First-principles data

Q: What does MS2 give for tetragonal AlSiTi2 in P4/mmm, #123?
A: The calculated bandgap energy is 0.00 eV.

Task: estimate the HSE06 hybrid DFT result for tetragonal AsBr2Ca3I in P4/mmm, #123.
Answer: calculated bandgap energy 2.26 eV

Q: What does HSE06 hybrid DFT give for orthorhombic ordered Ga0.5Al0.5N in Pmc2_1, #26 (-3% (001) biaxial strain, out-of-plane dimension fixed)?
A: The calculated bandgap energy is 4.81 eV.

Task: estimate the HSE06 hybrid DFT result for tetragonal In6Rh in P4/mmm, #123.
Answer: calculated bandgap energy 0.00 eV

Q: What does evGW@r2SCAN give for monoclinic Ca2PbSn3Te6 in C2, #5?
A: The calculated bandgap energy is 1.00 eV.

Experiment gives AlCuS2 (chalcopyrite, I-42d) a band gap of 3.49 eV (300 K, direct, electroreflectance).
Task: estimate the LDA+U result for rhombohedral AlCuS2 in R-3m, #166.
Answer: calculated bandgap energy 1.55 eV

Task: estimate the GW (G₀W₀@PBE) result for monoclinic Mg2OS3Zn2 in Cm, #8.
Answer: calculated bandgap energy 2.77 eV

Q: What does HSE06 hybrid DFT give for Ag2CuAsSe4 in I-4?
A: The calculated bandgap energy is 0.62 eV.